r2SCAN predicts that ZrSrNaSbO6 (F-43m, cubic) has a volumetric mass density of 5.31 g/cm3, an energy relative to the most stable decomposition products of 7 meV atom⁻¹ and a cohesive energy Ec of 5.50 eV per atom.

PBE gives Ge3Te2S (P3m1, trigonal) a volumetric mass density of 5.45 g/cm3, an energy relative to the most stable decomposition products of 42 meV atom⁻¹ and a cohesive energy Ec of 3.29 eV per atom.

r2SCAN predicts that CoLa (P6_3/mmc, hexagonal) has a volumetric mass density of 7.02 g/cm3, an energy relative to the most stable decomposition products of -28 meV atom⁻¹, a cohesive energy Ec of 4.40 eV per atom and an electronic DOS g(EF) of 0.49 per eV per atom.

r2SCAN+rVV10 predicts that CrPS4 (C2/m) has a volumetric mass density of 2.89 g/cm3, an energy relative to the most stable decomposition products of -61 meV atom⁻¹ and a cohesive energy Ec of 3.89 eV per atom. Measurements on CrPS4 (C2) find a density of 2.88 g/cm³ (directly measured density).

PBE gives double perovskite lanthanum nickel manganite (P2_1/c, monoclinic) a volumetric mass density of 6.83 g/cm3 and a cohesive energy Ec of 6.04 eV per atom.

r2SCAN+rVV10 gives Co4Se3S5 (R3, rhombohedral) a volumetric mass density of 5.85 g/cm3, an energy relative to the most stable decomposition products of 22 meV atom⁻¹, a cohesive energy Ec of 4.05 eV per atom and an electronic DOS g(EF) of 0.28 per eV per atom.

r2SCAN+rVV10 predicts that BaBeC3 (P4/nmm) has a volumetric mass density of 3.10 g/cm3 and a cohesive energy Ec of 5.83 eV per atom.

r2SCAN gives Ag2HgSI2 (Cmc21) a volumetric mass density of 6.12 g/cm3, an energy relative to the most stable decomposition products of -2 meV atom⁻¹ and a cohesive energy Ec of 2.24 eV per atom. When Ag2HgSI2 (orthorhombic) is measured, the density is 6.35 g/cm³ (X-ray density).